## Au5Sb3 (Pmm2), P substituting for Sb (site 1 of 3), 1 in 12
PET-MAD-S 1.6 (machine-learned potential) results
remark: doubtful: it relaxed to a cell whose proportions differ from the given one's by over 8%
substitution energy E_sub: -0.1 eV

## Sr8Sb5Te (I-4, tetragonal), Ge dopant on a Sb site (site 1 of 2), 1 in 10
N12 results
substitution energy E_sub: 1.6 eV

## Al2SiO5 (Pnnm, orthorhombic), Li dopant on a Si site, 1 in 4
DFT-r2SCAN results
substitution energy E_sub: 10.3 eV

## Ba2LaTaO6 (R-3, rhombohedral), Sr dopant on a La site, 1 in 4
r²SCAN+rVV10 results
remark: doubtful: it includes the strain energy of another functional's geometry
substitution energy E_sub: 3.9 eV

## ordered Sn0.5Ge0.5S0.75Se1.25 (P3m1, trigonal), Bi dopant on a Sn site (next to 6 Se), 1 in 6
SevenNet-l3i5+D3(BJ) (machine-learned potential) results
substitution energy E_sub: 0.7 eV

## hexagonal GaTe (P63/mmc), Nb substituting for Ga, 1 in 16
HSE06+D3(BJ) results
remark: doubtful: a missing or small moment may come from starting with too little spin, or none
substitution energy E_sub: 3.2 eV

## Sr2PdCu4Sb3 (C222, orthorhombic), Ga dopant on a Sb site (4-fold site), 1 in 9
DFT-PBEsol results
substitution energy E_sub: 0.5 eV

## BaHBr2 (P2/m, monoclinic), Sr dopant on a Ba site (10-fold site), 1 in 8
vdW-DF3-opt1 results
remark: doubtful: the cell isn't fully relaxed
substitution energy E_sub: 0.3 eV

## FeCu2Al4 (I4/mmm, tetragonal), Ga dopant on an Al site, 1 in 20
r²SCAN+rVV10 results
substitution energy E_sub: 0.3 eV

## ZnO (F-43m, cubic), Pt dopant on a Zn site, 1 in 16
r²SCAN+rVV10 results
substitution energy E_sub: 5.8 eV

## TaIrSi (F-43m, cubic), Ru dopant on an Ir site, 1 in 16
DFT (LDA) results
remark: doubtful: it includes the strain energy of another functional's geometry
substitution energy E_sub: 1.5 eV

## Sr2PbSnO6 (P21/c, monoclinic), Bi dopant on a Pb site, 1 in 4
r²SCAN+SOC results
substitution energy E_sub: 0.4 eV